First-principles data

According to HSEsol, Sn4ZnPb11Te16 in Cm has an average volume per atom of 32.9 Å³/atom.

At the r²SCAN+rVV10 level, Mg2ZnP2 in P3m1 shows a compression modulus of 73 GPa.

At the r²SCAN level, La2Pd3Au4 in Fmmm shows an E_form of -0.78 eV per atom.

According to an optimally tuned hybrid (PBE-based, with a spin-orbit correction), Rb2Sn2Te3 in P21/c has a theoretical smallest vertical gap minus fundamental gap at the optimally tuned hybrid level of 0.33 eV.